r²SCAN + T-matrix and Boltzmann transport gives cadmium substituting for silicon (Cd_Si) in 4H-carborundum (4H polytype, hexagonal silicon site, q = +1, 3 unpaired spins, without phonon-carrier scattering, defect density 1e20 cm⁻³, orientation-averaged) (remark: this method missed its lab check on dopants that give free carriers; leaves out scattering by the defect's spin or reorientation) a lattice thermal conductivity at 300 K (with only the defect's mass change) of 174 W/(m K).